[LAK on r2SCAN geometries] In2O3 (Ia-3) with Lu on 6.25% of the In sites (1.9×10²¹ cm⁻³), periodic array of neutral dopants, site beside 6 O, at the undoped r2SCAN lattice, site symmetry 2, no spin-orbit coupling (remark: not checked against measurements; another form is close in energy, and other methods may prefer it): doped-to-undoped conduction band velocity ratio at the filling level for one electron per dopant, corrected for supercell band folding = 0.99, spectral weight retained by the unfolded CB at the energy that one electron per dopant would fill it to = 97 %, contribution of lutetium orbitals to the conduction band at the hypothetical Fermi surface for one electron per dopant = 1.4 %, contribution of the replaced host atom to the conduction band before doping, at the Fermi level for one electron per dopant = 3.4 %
[transition-state theory on rev-vdW-DF2//r2SCAN+rVV10] bare (110) face of tungsten, reaction [C4H10O3P]H* + Hf(NMe2)4 → [C4H10O3P]Hf(NMe2)3* + HNMe2 (Hf(NMe2)4 = tetrakis(dimethylamido)hafnium) at a full inhibitor layer of butylphosphonic acid (bound by BuPO3H2 → PC4H10O3* + ½ H2; 5.4 per nm²), less one molecule per cell,, 1.48 nm² cell, gas at 10 Pa (remark: not checked against measurements; a chelated product may be lower; a product has no bond to the surface, and might desorb; the reference layer relaxed to a lower form; with estimated vibrations): log10 kr (reverse reaction, kr in s⁻¹) at 250 °C = 10.9
[r²SCAN] TaN (P-6m2), WC-type structure, under a constant hydrostatic pressure of 8 GPa, in tension along [2-1-10], other stresses relaxed, stress and strain counted from the hydrostatic state: enthalpy change ΔH at a tensile strain of 27.5% = 860.0 meV/atom
[transition-state theory on ωB97M-V//PBE0-D3(BJ)] gas-phase reaction SiMe3(OEt) + H2O → SiMe2(OH)(OEt) + CH4 (remark: not checked against measurements; the barrier from the reactants' complex may be much higher): log10 of the effective first-order rate constant in s⁻¹ for 100 Pa of coreactant at 200 °C = -17.9, log10 of the effective first-order rate constant in s⁻¹ for 100 Pa of coreactant at 300 °C = -14.4, log10 of the effective first-order rate constant in s⁻¹ for 100 Pa of coreactant at 400 °C = -12.0
[RPBE//rev-vdW-DF2] dissociation of adsorbed SiH2N(CH3)2 into SiHN(CH3)2* and H* on Si-terminated TaSi2(10-12) (remark: not checked against measurements): reaction energy for separately adsorbed reactants and products = 0.09 eV
[RPBE//rev-vdW-DF2] CHNH2 adsorbed on Pt(111) (remark: the same calculation in rev-vdW-DF2 missed its lab check): formation energy referenced to gas-phase CH4, NH3 and H2 = 1.46 eV
[HSE06] defect complex of an oxygen vacancy and an added sulfur atom near the a-HfO2/a-In2O3 heterointerface, 0.6 Å into the amorphous In2O3 from interface 1 (remark: one site in one model): net spin moment of the cell at charge 0 = 0.00 Bohr magnetons, closest-neighbor bond length of the S atom, to In, charge state 0 = 2.402 Å, intrinsic atomic orbital (IAO) partial charge of S in charge state 0 = -0.40 e
[r²SCAN] LuPd2Ge (Pnma), r2SCAN structure, axes c < b < a: average Fermi velocity = 4.20 ×10⁵ m/s
[PBEsol ΔSCF on r2SCAN+rVV10 geometries] amorphous Al2O3 with 7.2 OH per nm², surface Al atom (bonded to 5 O, and to F of the adsorbate; 1.8 Å below the adsorbate-free surface's top heavy atom) beside intact adsorbed SF4, coverage 0.90 per nm² (remark: its lab check passed, but had no case like this; one small patch, and a learned potential made the glass; the surface is metastable, as it has a lower form; partly dissociated, with a bond stretched by over 18%; at best metastable, as a reacted form is lower): Al 2p3/2 chemical shift referenced to the substrate's own Al 2p3/2 line = 0.80 eV
[HSE06-D3(BJ)//r2SCAN+rVV10] amorphous SiO2 film surface with an areal OH density of 4.1/nm², reaction O-[C3H9Si]* + Ru(acac)2(CO)2 → O-Ru(acac)(CO)2* + [C3H9Si]acac (Ru(acac)2(CO)2 = bis(acetylacetonato)dicarbonylruthenium) at a full inhibitor layer of (dimethylamino)trimethylsilane (bound by SiMe3(NMe2) + H* → SiC3H9* + C2H7N; 2.8 per nm²), 1.45 nm² cell (remark: not checked against measurements; from a constrained structure, not a true saddle; one patch of a glass that a learned potential made; the slab has a lower form): ΔETS (vs. separated reactants) = 3.24 eV, activation energy from the adsorbed state = 4.14 eV
[r2SCAN+rVV10] a free-standing (110) film of 6 cation layers cut from tetragonal (P42/nmc) HfO2, indexed on a 3.6 × 3.6 × 5.2 Å cell, with 2 × (O added as a peroxide) on each face per 26 Å² cell (remark: not checked against measurements): layer-averaged cation Bader charge (cation layer 1 from the surface, mean of top and bottom) = 2.67 e, layer-averaged cation Bader charge (cation layer 2 from the surface, mean of top and bottom) = 2.67 e, layer-averaged cation Bader charge (cation layer 3 from the surface, mean of top and bottom) = 2.67 e
[GGA-PBEsol] Ca and Ge co-doped wurtzite GaN (8.33% and 8.33% of cation sites, respectively), stress-free, one quasi-random Ga40Ca4Ge4N48 cell, lowest unconstrained path found for polarization reversal in 48 formula units (remark: not checked against measurements): activation barrier for ferroelectric switching = 88.1 meV per formula unit
[HSE06] SiO2/Si(110), Si dangling bond (backed by three Si, a centre of the Pb family) near the interface, 0.8 Å into the Si from interface 2, total charge 0, reaction: Si• + H2 → Si-H + H (remark: one path at one site in one model; the released atom ends up bonded, not free; this method missed its lab check): ΔEIS vs. DB⁰ + H2(g) = 0.23 eV, ETS − E(DB⁰) − E(H2, gas) = 1.24 eV, final-state energy on the reaction path, measured from the unreacted neutral dangling bond and isolated H2 = 0.89 eV, reaction energy from isolated reactants to isolated products = 1.23 eV
[r²SCAN] H interstitial in amorphous InGaZnO4, charge -1, with H bonded to In at 1.79 Å, In at 1.79 Å, and 2.45 Å from the nearest O (remark: a learned potential made the glass; this method's wavenumbers just missed their lab check): highest harmonic wavenumber of H = 2026 cm^-1, Bader charge on H = -0.43 e
[r2SCAN+rVV10] La-substituted wurtzite GaN (33.3% cation-site substitution), (0001) film at -1% biaxial strain, one quasi-random Ga32La16N48 cell, single domain (remark: this method missed its lab check): piezoelectric modulus d33,f of a laterally clamped film along the surface normal = 3.01 pm/V
[PBE0-D3(BJ)//ωB97X-D3(BJ)] gas-phase protolysis Rh(MeCp)(chd) + HCl → Rh(chd)Cl + MeCpH, MeCpH: 1-methylcyclopentadiene, chd: 1,3-cyclohexadiene (remark: the same calculation in ωB97M-V missed its lab check on activation energies; the saddle lies below the separated products): enthalpy of the singlet transition state relative to the separated reactants at 298 K = 76.8 kJ/mol
[RPBE + harmonic transition-state theory on rescaled rev-vdW-DF2 geometries and vibrations] N diffusion away from the bulk at the Si-terminated ZrSi2(021) surface, axes c < a < b, 1.6 N atoms/nm², from its most stable site up to 2.58 Å deep to that on the surface (remark: not checked against measurements; a host atom moved far off its site): rate constant at 200 °C expressed as log₁₀(k/s⁻¹) = 10.1, rate constant at 300 °C expressed as log₁₀(k/s⁻¹) = 10.6, rate constant at 400 °C expressed as log₁₀(k/s⁻¹) = 10.9
[r2SCAN on r2SCAN+rVV10 geometries] Si0.5Ge0.5(100)-2×1 with 1 ML of H (one on every dimer atom), O atom (bonded to O, and to Si of the surface; one of 2 alike) of intact adsorbed O3, coverage 0.82 per nm² (remark: one random arrangement of the alloy; at best metastable, as a reacted form is lower; a bond of the surface opens): ground-state Bader charge of O = -0.81 e
[GGA-PBEsol] orthorhombic IrLuSi (Pnma, No. 62), r2SCAN structure, axes b < a < c: ρ₀λ product along a (constant mean free path approximation) = 39.3 ×10⁻¹⁶ Ω m², ρ₀λ product along b (constant mean free path approximation) = 22.9 ×10⁻¹⁶ Ω m², (ρ₀λ)_c, constant mean free path = 30.0 ×10⁻¹⁶ Ω m², product of bulk resistivity and electron mean free path ρ0λ (constant λ, conductivity averaged over directions) = 29.3 ×10⁻¹⁶ Ω m²
[HSE06] t-phase (P42/nmc) ZrO2 with La and Ti dopants on 12.5% and 6.25% of the cation sites and compensating vacancies on 3.12% of the O sublattice, stress-free, one quasi-random Zr26La4Ti2O62 cell (remark: not checked against measurements; the tetragonal cell is distorted, and is tetragonal only on average): shortest pseudocubic lattice parameter = 5.147 Å, intermediate pseudocubic lattice parameter = 5.182 Å, longest edge of the pseudocubic cell = 5.189 Å
[rev-vdW-DF2 on r2SCAN+rVV10 geometries] single Li atom on S-deficient freestanding monolayer 1T-TiS2, with a closest pair of S atoms removed from the top and bottom surfaces (remark: the same calculation in r2SCAN+rVV10 missed its lab check; the empty opening is metastable): E_ads at the most favorable site, referenced to the isolated atom, positive for binding = 3.12 eV, relative energy of the permeation transition state (reference: isolated atom) = -1.72 eV, ΔE at the most stable site, relative to an adatom on the defect-free sheet = 0.27 eV, transition-state energy of through-layer migration, adatom on the pristine layer as reference = 1.67 eV
[r²SCAN] cubic gallium(III) arsenide, phosphorus diffusing interstitially, path: the lowest for long-range travel, charge -1 (remark: it may have changed its form; this method missed its lab check): activation energy for migration in the most favorable orientation, (001) biaxial strain of +2% = 0.900 eV
[HSE06 (partly with r2SCAN force constants) + T-matrix and Boltzmann transport] BN (F-43m), interstitial O, charge +1, 1 unpaired electron, no free-carrier scattering, 1e20 defects/cm³ (remark: the same calculation in r2SCAN missed its lab check on dopants that give free carriers; the defect's scattering is probably a little low; leaves out scattering by the defect's spin or reorientation; from a small supercell, whose images affect the defect strongly): decrease in the lattice contribution to the thermal conductivity at 300 K = 47 %, excess thermal resistivity at 300 K = 0.97 m K/kW
[HSE06] Be and Sn co-doped wurtzite GaN (8.33% and 8.33% of cation sites, respectively), stress-free, one quasi-random Ga40Be4Sn4N48 cell, single domain (remark: not checked against measurements): piezoelectric coefficient e33 = 0.78 C m⁻², piezoelectric coefficient e31 = -0.42 C m⁻², piezoelectric coefficient e15 = -0.28 C m⁻², clamped-film piezoelectric coefficient e31,f = -0.62 C m⁻²
[PBEsol ΔSCF on r2SCAN geometries] β-gallia (C2/m, No. 12), defect pair of the oxygen self-interstitial and a hydrogen interstitial defect, charge +1, on the O site with 3 Ga at 1.84 to 1.94 Å, atom: O with 1 O at 1.43 Å and 2 Ga at 1.87 to 1.95 Å, bonded to the defect's own O (remark: such values missed their lab check): O 1s BE shift referenced to the same crystallographic site in the pristine host = 2.37 eV, O 1s binding energy minus its site-averaged value in the defect-free lattice = 2.15 eV
[PBE0-D3(BJ)//ωB97X-D3(BJ)] gas-phase dissociative electron attachment e⁻ + AlMeCl → AlCl + CH3⁻ (remark: not checked against measurements): thermochemical threshold at 0 K = 1.64 eV
[r2SCAN+rVV10] initially bare RuAl(110), after adsorbing 1.0 H per nm², reaction H(g) → H(surface), 1.00 nm² cell (remark: this method missed its lab check; r2SCAN+rVV10's magnetism here may be an artefact): mean energy change of the reaction on going from zero to this coverage = -3.11 eV
[rev-vdW-DF2] clean Si0.25Ge0.75(001)-2×1, band of the Si-H stretch of SiH3 bonded to Si (the higher in wavenumber of 2 such; one mode per cell) at the reacting site after the step Si2H6(g) → Si2H5* + H* (at the two atoms of one dimer (bare Si and bare Si)), 2.5 nm² cell (remark: the product may have lower forms): mean length of the bonds involved in the stretch = 1.497 Å
[PBE0-D3(BJ)//ωB97X-D3(BJ)] process CClBrI(g) + e⁻ → CClBr(g) + I⁺(g) + 2e⁻ (remark: not checked against measurements): thermochemical threshold at 0 K = 12.27 eV
[r2SCAN+SOC] rhombohedral Au7Rb4Sn2 (R-3m, No. 166), r2SCAN structure: ρ₀λ product along a (constant mean free path approximation) = 59.4 ×10⁻¹⁶ Ω m², (ρ₀λ)_c, constant mean free path = 34.4 ×10⁻¹⁶ Ω m², product of bulk resistivity and electron mean free path ρ0λ (constant λ, conductivity averaged over directions) = 47.8 ×10⁻¹⁶ Ω m²
[transition-state theory on HSE06-D3(BJ)//r2SCAN+rVV10] Ge(100)-(2×1):H with one H per dimer atom, BCl3 adsorbed, 1.28 nm² cell, gas at 10 Pa (remark: not checked against measurements): log10 of the equilibrium fractional coverage by the intact molecule at 250 °C, ignoring reactions = -8.9
[PBEsol + Landauer transport] C interstitial at the asymmetric Σ75 (3 -4 0)/(2 -11 10) grain boundary in fcc Cu (misorientation 52.2°), site ranked 24 of 70 from the most stable by a learned potential, 1.04 solute atoms per nm² (remark: the same calculation in r2SCAN missed its lab check on pure metals' clean boundaries): excess specific resistance relative to the clean boundary = 0.104 fΩ m², RA product = 0.300 fΩ m², average probability of electron reflection = 25.9 %, Landauer G/A = 0.8657 ×10¹⁵ S/m²